{"compound": "ferroelectric LiNbO3", "space_group": "R3c", "system": "interstitial As, with the pure elements as reservoirs", "method": "HSE06 hybrid DFT", "remark": "a lower state may be missing; an unsure finite-size correction; the guest may have taken a host atom's site; not checked against measurements", "formation energy for EF in the middle of the band gap [eV]": -0.60}
{"compound": "ordered Mg0.75Cd0.25Te", "space_group": "P-43m", "system": "boron at the cadmium position (B_Cd), ordered alloy, chemical potentials referenced to the elemental phases", "method": "HSE06 hybrid DFT", "remark": "not checked against measurements", "formation energy for EF in the middle of the band gap [eV]": 3.22, "stable charge state q at midgap EF [e]": 1, "formation energy at the VBM for charge state +1 [eV]": 1.84, "formation energy at the VBM for charge state -1 [eV]": 6.48}
{"compound": "As2Se3 (diarsenic triselenide)", "space_group": "C2/m", "system": "iridium at the arsenic position (Ir_As), Wyckoff position 4i, 6-fold coordinated by Se at 2.68 Å on average, Δμi = 0 for all elements (elemental references)", "method": "rev-vdW-DF2 with HSE06 band edges", "remark": "not checked against measurements", "formation energy for EF in the middle of the band gap [eV]": -0.26, "stable charge state q at midgap EF [e]": 0.00}
{"compound": "Ga7AlAs8", "space_group": "F-43m", "system": "B on Ga's site, an ordered alloy, on the 4a site with 4 As neighbours at a mean 2.46 Å, with the pure elements as reservoirs", "method": "rev-vdW-DF2 with HSE06 band edges", "remark": "not checked against measurements", "formation energy for EF in the middle of the band gap [eV]": 1.33, "stable charge state q at midgap EF [e]": 0.00}
{"compound": "orthorhombic diantimony triselenide", "system": "molybdenum in an interstitial position (Mo_i), chemical potentials referenced to the elemental phases", "method": "HSE06 hybrid DFT", "remark": "a lower state may be missing; a hybrid suits this metal reservoir poorly; not checked against measurements", "formation energy for EF in the middle of the band gap [eV]": 0.60, "stable charge state q at midgap EF [e]": 3, "formation energy at the VBM for charge state +5 [eV]": -1.99, "formation energy at the VBM for charge state +3 [eV]": -1.56, "formation energy at the VBM for charge state -2 [eV]": 3.75, "formation energy at the VBM for charge state -3 [eV]": 5.01}
{"compound": "CdI2-type hafnium(IV) sulfide", "system": "gold in an interstitial position (Au_i), chemical potentials referenced to the elemental phases", "method": "rev-vdW-DF2 with HSE06 band edges", "remark": "a lower state may be missing; not checked against measurements", "formation energy for EF in the middle of the band gap [eV]": 0.87, "stable charge state q at midgap EF [e]": 1}
{"compound": "ordered Ga0.5Al0.5Sb", "space_group": "P-4m2", "system": "tungsten at the gallium position (W_Ga), ordered alloy, chemical potentials referenced to the elemental phases", "method": "r2SCAN+rVV10 with HSE06 band edges", "remark": "not checked against measurements", "formation energy for EF in the middle of the band gap [eV]": 4.00, "stable charge state q at midgap EF [e]": 1}
{"compound": "zinc-blende ZnS", "system": "gallium at the zinc position (Ga_Zn), chemical potentials referenced to the elemental phases", "method": "r2SCAN with HSE06 band edges", "remark": "not checked against measurements", "formation energy for EF in the middle of the band gap [eV]": 0.47, "stable charge state q at midgap EF [e]": 1}